Calculated properties

Within r²SCAN, the Sc3N(10-10) surface (No. 164) is found to have a work function of 3.36 eV.
Within r²SCAN, the InZnSc(100) surface (No. 216) is found to have a work function of 3.93 eV.
the γ′-Fe4N(111) surface (No. 221) was studied in r²SCAN, where its work function equals 5.12 eV.
The (112) surface of Fe2Co4AlSi (P4/mmm) was studied in r²SCAN, where its work function equals 4.75 eV.
Within r²SCAN, the (110) surface of Th2Co2In (P4/mbm) (no spin) is found to have a work function of 3.60 eV.
Within r²SCAN, the (110) surface of Ta3N4 (I-43d) is found to have a work function of 3.73 eV.
the Zn3Hf(310) surface (No. 63) was studied in r²SCAN, where its work function equals 4.42 eV.
the CuNiSc2(103) surface (No. 123) (non-spin-polarized) was studied in r²SCAN, where its work function equals 3.50 eV.
Within r²SCAN, the (001) surface of Ti2W3Pt (P4/mmm) is found to have a work function of 4.13 eV.
Within r²SCAN, the Mn3Si(0001) surface (No. 194) is found to have a work function of 4.39 eV.
Within r²SCAN, the (001) surface of Fe2ZnAl3 (I4122) is found to have a work function of 3.79 eV.
Within r²SCAN, the Co3ThY5C6(310) surface (No. 44) is found to have a work function of 3.46 eV.
the Zn2Ru4Fe2Mo2TiSb(100) surface (No. 139) was studied in r²SCAN, where its work function equals 4.54 eV.
the AlCo5Si2(201) surface (No. 55) was studied in r²SCAN, where its work function equals 4.74 eV.
the AlGaLa(11-24) surface (No. 194) was studied in r²SCAN, where its work function equals 3.56 eV.
the RuCo3Lu2(10-12) surface (No. 194) was studied in r²SCAN, where its work function equals 3.32 eV.